First-principles data

| Crystal | Case | Method | Remark | Solution energy (taking up bixbyite In2O3 and giving off monoclinic HfO2) [eV per In] |
|---|---|---|---|---|
| a free-standing (001) film of 6 cation layers cut from polar orthorhombic (Pca21) HfO2 | polar axis c, 1×2 cell, with 2 × (OH⁻ added on the positive face and H⁺ added on the negative face), doped with 2 In for Hf and 1 O vacancy per 52 Å² cell, dopants in the middle layers | LDA on r2SCAN+rVV10 geometries | not checked against measurements | 0.176 |